First-principles data

the reaction Mo(NH2)(Cp)* → Mo(NH2)* + (Cp)* on Mo/N-terminated β-Mo2N(001) by harmonic transition-state theory on optB88-vdW//rev-vdW-DF2 (remark: the same calculation in rev-vdW-DF2 missed its lab check on barriers; DFT didn't follow the whole path) -> log10 of the forward rate constant in s⁻¹ (200 °C) -0.8, log10 of the forward rate constant in s⁻¹ (300 °C) 1.7, log10 of the forward rate constant in s⁻¹ (400 °C) 3.4, log10 of the backward rate constant in s⁻¹ (300 °C, per site at unit coverages) 8.6